Formula, Space group, System, expt., Method, Result
LaIr3Si2, "P6/mmm, hexagonal", -, -, RPBE, density of states within about 0.2 eV of the Fermi energy 0.315 states/eV per atom
NiFe, C2/m, -, "Fe0.5Ni0.5 (alloy, Fm-3m): ordered moment = 2.6 μB (for Fe, neutron diffraction and magnetometry)", revTPSS, density of states within about 0.2 eV of the Fermi energy 0.817 states/eV per atom; Fermi velocity averaged over the Fermi surface 3.236 10⁵ m/s; spin polarization near the Fermi level -61.67 %; largest atomic spin magnetic moment 2.688 μB
TaWS2Se2, P3m1, at 1.5 GPa, -, DFT (LDA), density of states within about 0.2 eV of the Fermi energy 0.439 states/eV per atom
CuAl, "P-6m2, hexagonal", -0.75% strain applied along the [0001] axis, -, DFT-PBEsol, density of states within about 0.2 eV of the Fermi energy 0.248 states/eV per atom; Fermi velocity averaged over the Fermi surface 8.479 10⁵ m/s
ThSi, P63/mmc, started as NiAs type, -, r2SCAN+SOC, density of states within about 0.2 eV of the Fermi energy 0.721 states/eV per atom; Fermi velocity averaged over the Fermi surface 3.689 10⁵ m/s; energy relative to the Pnma phase 301.3 meV/atom
La3Ni2B2N3, "I4/mmm, tetragonal", (001) in-plane biaxial strain of +2.4%, -, DFT-PBEsol, density of states within about 0.2 eV of the Fermi energy 0.337 states/eV per atom; E_strain 11.61 meV/atom; ⟨σ∥⟩ (tension positive) 5.589 GPa
Pt2Ni2SiGe3, Pm, -, -, LAK, density of states within about 0.2 eV of the Fermi energy 0.282 states/eV per atom
Ni4GeSi3, "Pm, monoclinic", -, -, PBE+rVV10L, density of states within about 0.2 eV of the Fermi energy 0.277 states/eV per atom
RhCuAl2, "Fm-3m, cubic", -, -, revPBE, density of states within about 0.2 eV of the Fermi energy 0.360 states/eV per atom; Fermi velocity averaged over the Fermi surface 8.375 10⁵ m/s
NiAl5, "C2/m, monoclinic", -4.5% strain applied along the [100] axis, -, DFT (LDA), density of states within about 0.2 eV of the Fermi energy 0.345 states/eV per atom
TaSiC2, "R3m, rhombohedral", -0.8% strain applied along the [1-100] axis, -, DFT-PBE, density of states within about 0.2 eV of the Fermi energy 0.395 states/eV per atom; Fermi velocity averaged over the Fermi surface 3.601 10⁵ m/s; E_strain 0.962 meV/atom; applied uniaxial stress (σ > 0 for tension) -2.669 GPa
Cd2PbP2, "P-4m2, tetragonal", same cell size and shape as Mg2PbP2, -, vdW-DF-cx, density of states within about 0.2 eV of the Fermi energy 0.443 states/eV per atom